| Crystal | Symmetry | System | Functional | Remark | Result |
|---|---|---|---|---|---|
| Ta2Se | P4/nmm | (001) surface | RPBE | - | adsorption energy of atomic hydrogen at the GGA-RPBE level 0.38 eV; adsorption energy of atomic nitrogen at the GGA-RPBE level 0.54 eV; difference in energy of adsorption (H minus N) at the GGA-RPBE level -0.153 eV |
| AlGeO3 | P-31m | - | a search for surface states (r2SCAN+rVV10) | - | calculated combined extension of occupied and unoccupied surface states into the gap 4.13 eV |
| ordered GaSb0.75As0.25 | I-42m | F_i center | a hydrogen-like model (on r2SCAN+rVV10's band mass) | a hydrogen-like estimate | acceptor transition level relative to the valence band maximum 0.02 eV; energy separation between the deepest defect level and the nearest band edge 0.02 eV |
| Cu2MgSiTe4 | I-4 | - | DD-r2SCANH with spin-orbit coupling | - | calculated bandgap 1.19 eV |
| MgZn4S5 | I-4 | - | HSE | - | calculated smallest direct band-gap energy E_g,dir 3.59 eV |
| ordered Sc1.5In0.5N | P63/mmc | face: (0 0 1) | r²SCAN | - | E_surf of the energetically most favourable (001) termination 1.03 J/m2; Φ_(001) (most stable termination) 4.38 eV |
| (010) Ca3Ga3Si2 surface | Cmcm | - | r²SCAN | - | surface energy 0.68 J/m2 |
| (112) Nb4ZnSi surface | P4/mcc | - | r²SCAN | - | surface energy 2.33 J/m2 |
| In2TeSe2 | I41md | - | r²SCAN | - | V/N 35.4 Å³ per atom |
| elpasolite cesium lithium yttrium chloride | - | - | r²SCAN | - | G-modulus 12 GPa; Young's modulus (Y) 31 GPa |
| Ti8H | P-3m1 | - | r²SCAN | - | net magnetization 0.00 Bohr magnetons per atom |
| trirutile CrTa2O6 | P42/mnm | - | r2SCAN+rVV10 | - | site magnetic moment (max.) 2.44 μB; magnetic polarization J 0.00 T; min(E_non-FM) − E_FM -25 meV per magnetic atom |
| niobium tetratelluride (NbTe4) | P4/ncc | - | r2SCAN+rVV10 | - | net magnetization 0.00 Bohr magnetons per atom |
| disilicon dinitride oxide (Si2ON2) | Cmc21 | Fe_i center | r2SCAN, against HSE06's band edges | - | donor depth below E_c 2.05 eV; acceptor transition level relative to the valence band maximum 4.56 eV; energy separation between the deepest defect level and the nearest band edge 2.34 eV |
| ordered CuTe0.25S0.75 | P3m1 | neutral V_S center | r²SCAN | - | vacancy-induced change in total magnetic moment 0.00 μB |
| GaTiTaO6 | P42nm | - | G₀W₀@r2SCAN | - | calculated E_g^QP (G₀W₀) 3.75 eV |
| Ir2ZrIn | I4/mmm | - | r²SCAN | - | calculated bandgap 0.00 eV |
| HgCd4Se4S | Imm2 | - | r2SCAN+rVV10 | - | crystal density 5.96 g/cc; energy relative to competing phases 18 meV/atom; cohesive energy per atom 2.62 eV per atom |
| ScTaGe | P4/nmm | - | r2SCAN+rVV10 | - | net magnetization 0.19 Bohr magnetons per atom |
| BeCdSn2As4 | I-42m | - | r²SCAN | - | compression modulus 62 GPa |
| (110) CaPdPb surface | Pnma | - | r2SCAN+rVV10 | - | surface energy 1.00 J/m2 |
| V3SiC2 | P63/mmc | - | r²SCAN | - | net magnetization 0.00 Bohr magnetons per atom |
| Hf2Ag | I4/mmm | - | r²SCAN | - | V/N 20.4 Å³ per atom |
| TcIr | P-6m2 | - | r²SCAN | - | crystal density 17.10 g/cc; energy relative to competing phases 93 meV/atom; cohesive energy per atom 6.91 eV per atom; density of states at the Fermi energy 0.71 per eV per atom |
| copper(II) hexafluorotitanate (CuTiF6) | P-1 | - | r2SCAN+U+rVV10 | - | V/N 12.0 Å³ per atom |
| (10-1) Na6ScNb3Si6O24 surface | P1 | - | r²SCAN | may be polar | surface energy 1.40 J/m2 |
| MgSnSb2 | I-42d | (110) surface | r²SCAN | - | surface energy 0.51 J/m2 |
| Bi2FeO6 | P42/mnm | - | r2SCAN+rVV10 | - | net magnetization 0.00 Bohr magnetons per atom |
| AgCd2GaO4 | I-42m | - | HSE | - | calculated smallest direct band-gap energy E_g,dir 1.24 eV; calculated SOC-corrected band gap 1.06 eV |
| Pr3Re2O9 | P-1 | - | HSE | - | crystal density 8.22 g/cc; energy relative to competing phases -3 meV/atom |
| Sc5As4Se | Immm | (010) surface | r²SCAN | - | workfunction 3.74 eV |
| TiMoN2 | P63/mmc | elements: metals | r²SCAN | - | energy cost of the most favourable interchange of two atoms of different species -1.04 eV |